Calculated properties

AsBaHMg (P3m1, no. 156) | SevenNet-0 (machine-learned potential) | E_form -0.86 eV atom⁻¹
Bi3Sr2 (Pnna, no. 52) | DFT-HSE06 (remark: doubtful: it includes the strain energy of another functional's geometry) | E_form -0.79 eV atom⁻¹
PbSe4Zn3 (Pm-3m, no. 221) | DFT-PBEsol | E_form -0.32 eV atom⁻¹
Hf2Mo3Si4 (P21/c) | r2SCAN+SOC (remark: doubtful: it includes the strain energy of another functional's geometry) | E_form -0.67 eV atom⁻¹
Pb3SSe5Sn2 (C2/m, no. 12) | DFT-r2SCAN | E_form -0.49 eV atom⁻¹
Cu4Pd (I4/m, no. 87) | rMS-RPBEl (remark: doubtful: it includes the strain energy of another functional's geometry) | E_form -0.07 eV atom⁻¹
CaMg5Se6 (P31m, no. 157) | DFT-PBEsol | E_form -1.30 eV atom⁻¹
Nb2Ni7 (C2/m, no. 12) | DFT-PBEsol | E_form -0.29 eV atom⁻¹
Hg2S4Si (I-42m, no. 121) | r2SCAN-L (remark: doubtful: it includes the strain energy of another functional's geometry) | E_form -0.41 eV atom⁻¹
ordered Mg0.25Cd0.5Zn0.25S (P-42m, no. 111) | DFT-HSE06 | E_form -0.98 eV atom⁻¹
Ba6IrPt (R-3, no. 148) | vdW-DF-cx (remark: doubtful: it includes the strain energy of another functional's geometry) | E_form -0.29 eV atom⁻¹
Mn3Co2IrSi6 (C2/m) | DFT-HSE06 | E_form -0.02 eV atom⁻¹
Cr5W (C2/m, no. 12) | r2SCAN+rVV10 | E_form 0.26 eV atom⁻¹
SrMg5In6 (Cmmm) | vdW-DF3-opt2 (remark: doubtful: it includes the strain energy of another functional's geometry) | E_form -0.17 eV atom⁻¹
Cu2In2SSe4Zn (Cm, no. 8) | DFT-r2SCAN | E_form -0.62 eV atom⁻¹
IrNb (Pmma, no. 51) | PET-OMAD-S (machine-learned potential) | E_form -0.51 eV atom⁻¹